Computed values

monoclinic CsHgTl (No. 12) by Meep, on r2SCAN -> image contrast of the mask's dense lines 96.3 %, mask ΔBF between two pitches 19.5 nm